{"compound": "tetragonal Ir2CoCuAl2", "space_group": "#99", "method": "PET-OMat-S (machine-learned potential)", "arithmetic mean of the Voigt and Reuss shear moduli [GPa]": 100.7, "Young's modulus (Voigt–Reuss–Hill average) [GPa]": 259.2, "single-crystal elastic constant C11 [GPa]": 295.2, "single-crystal elastic constant C12 [GPa]": 156.3, "single-crystal elastic constant C13 [GPa]": 156.0, "single-crystal elastic constant C33 [GPa]": 301.6}